- gaseous Sb(SiH3)3, name: tris(silyl)antimony: ωB97M-V without VV10//ωB97X-D3(BJ) (remark: not checked against measurements) mean static electronic polarisability 20.2 Å³
- gaseous Ir(thd)(CO)2, name: dicarbonyl(2,2,6,6-tetramethyl-3,5-heptanedionato)iridium: ωB97M-V without VV10//ωB97X-D3(BJ) (remark: not checked against measurements) mean static electronic polarisability 31.6 Å³
- gaseous NbF4(NHMe), name: tetrafluoro(methylamido)niobium: ωB97M-V without VV10//ωB97X-D3(BJ) (remark: not checked against measurements) mean static electronic polarisability 9.46 Å³
- gaseous Rh(NH3), name: amminerhodium: ωB97M-V without VV10//ωB97X-D3(BJ) (remark: not checked against measurements) mean static electronic polarisability 9.39 Å³
- gaseous CoH(CO)2, name: dicarbonylhydridocobalt: ωB97M-V without VV10//ωB97X-D3(BJ) (remark: not checked against measurements) mean static electronic polarisability 9.35 Å³
- gaseous AsCl2(SMe), name: dichloro(methanethiolato)arsine: ωB97M-V without VV10//ωB97X-D3(BJ) (remark: not checked against measurements) mean static electronic polarisability 14.0 Å³
- gaseous CoMe(CO)4, name: tetracarbonyl(methyl)cobalt: ωB97M-V without VV10//ωB97X-D3(BJ) (remark: not checked against measurements) mean static electronic polarisability 15.2 Å³
- gaseous InHBr, name: bromohydridoindium: ωB97M-V without VV10//ωB97X-D3(BJ) (remark: not checked against measurements) mean static electronic polarisability 10.1 Å³
- gaseous SiF(NH2)3, name: triaminofluorosilane: ωB97M-V without VV10//ωB97X-D3(BJ) (remark: not checked against measurements) mean static electronic polarisability 7.54 Å³
- gaseous RhMe, name: methylrhodium: ωB97M-V without VV10//ωB97X-D3(BJ) (remark: not checked against measurements; a ground state's spin is unsure) mean static electronic polarisability 8.30 Å³
- gaseous As(SiH3)3, name: tris(silyl)arsine: ωB97M-V without VV10//ωB97X-D3(BJ) (remark: not checked against measurements) mean static electronic polarisability 17.9 Å³
- gaseous Ni(vtms)(CO)2, name: dicarbonyl(vinyltrimethylsilane)nickel: ωB97M-V without VV10//ωB97X-D3(BJ) (remark: not checked against measurements) mean static electronic polarisability 21.3 Å³
- gaseous GeH2Et2, name: diethylgermane: ωB97M-V without VV10//ωB97X-D3(BJ) (remark: not checked against measurements) mean static electronic polarisability 12.4 Å³
- gaseous GaBr3(NCMe), name: (acetonitrile)tribromogallium: ωB97M-V without VV10//ωB97X-D3(BJ) (remark: not checked against measurements) mean static electronic polarisability 18.6 Å³
- gaseous Ru(dmae)2, name: bis(2-dimethylaminoethoxo)ruthenium: ωB97M-V without VV10//ωB97X-D3(BJ) (remark: not checked against measurements; a ground state's spin is unsure) mean static electronic polarisability 23.6 Å³
- gaseous In(OMe)2, name: dimethoxoindium: ωB97M-V without VV10//ωB97X-D3(BJ) (remark: not checked against measurements) mean static electronic polarisability 12.4 Å³
- gaseous nOctSH, name: 1-octanethiol: ωB97M-V without VV10//ωB97X-D3(BJ) (remark: not checked against measurements) mean static electronic polarisability 18.6 Å³
- gaseous Ca(OH)2, name: dihydroxocalcium: ωB97M-V without VV10//ωB97X-D3(BJ) (remark: not checked against measurements) mean static electronic polarisability 5.41 Å³
- gaseous Rh(acac)(C2H4), name: (acetylacetonato)(ethylene)rhodium: ωB97M-V without VV10//ωB97X-D3(BJ) (remark: not checked against measurements) mean static electronic polarisability 19.8 Å³
- gaseous TiCl3(NH3), name: amminetrichlorotitanium: ωB97M-V without VV10//ωB97X-D3(BJ) (remark: not checked against measurements) mean static electronic polarisability 14.0 Å³
- gaseous HfCl4(NCMe), name: (acetonitrile)tetrachlorohafnium: ωB97M-V without VV10//ωB97X-D3(BJ) (remark: not checked against measurements) mean static electronic polarisability 18.8 Å³
- gaseous ReCl, name: rhenium monochloride: ωB97M-V without VV10//ωB97X-D3(BJ) (remark: not checked against measurements; a ground state's spin is unsure) mean static electronic polarisability 10.7 Å³
- gaseous Ag(C2H4), name: (ethylene)silver: ωB97M-V without VV10//ωB97X-D3(BJ) (remark: not checked against measurements) mean static electronic polarisability 13.7 Å³
- gaseous Ga(tBu)3, name: tris(tert-butyl)gallium: ωB97M-V without VV10//ωB97X-D3(BJ) (remark: not checked against measurements) mean static electronic polarisability 26.8 Å³
- gaseous TiCpCl, name: chloro(cyclopentadienyl)titanium: ωB97M-V without VV10//ωB97X-D3(BJ) (remark: not checked against measurements) mean static electronic polarisability 14.6 Å³
- gaseous Ta(NtBu)(NEtMe), name: (tert-butylimido)(ethylmethylamido)tantalum: ωB97M-V without VV10//ωB97X-D3(BJ) (remark: not checked against measurements) mean static electronic polarisability 27.0 Å³
- gaseous BBrI, name: bromoiodoboron: ωB97M-V without VV10//ωB97X-D3(BJ) (remark: not checked against measurements) mean static electronic polarisability 11.0 Å³
- gaseous SiH2(NHtBu), name: (tert-butylamido)dihydridosilicon: ωB97M-V without VV10//ωB97X-D3(BJ) (remark: not checked against measurements) mean static electronic polarisability 14.0 Å³
- gaseous Ge(CH2SiMe3)Cl3, name: trichloro(trimethylsilylmethyl)germane: ωB97M-V without VV10//ωB97X-D3(BJ) (remark: not checked against measurements) mean static electronic polarisability 21.5 Å³
- gaseous InMe(vinyl), name: methyl(vinyl)indium: ωB97M-V without VV10//ωB97X-D3(BJ) (remark: not checked against measurements) mean static electronic polarisability 13.0 Å³
- gaseous BCl3(NHMe2), name: trichloro(dimethylamine)boron: ωB97M-V without VV10//ωB97X-D3(BJ) (remark: not checked against measurements) mean static electronic polarisability 13.5 Å³
- gaseous GeMe3(OSiH3), name: trimethyl(siloxy)germane: ωB97M-V without VV10//ωB97X-D3(BJ) (remark: not checked against measurements) mean static electronic polarisability 14.4 Å³